DFT results

Within vdW-DF2, Ga substituting for Zn in Y2CuZnAs2O2 (P-4m2) (1 in 4) (remark: doubtful: it includes the strain energy of another functional's geometry) is found to have an energy of substitution of 0.10 eV.
The Ge<sub>P</sub> defect (site 2 of 2) in BaH<sub>2</sub>SiP<sub>4</sub>O<sub>14</sub> (P-1, No. 2) (1/8 substitution) was studied in DFT-r2SCAN, where its energy of substitution equals 5.20 eV.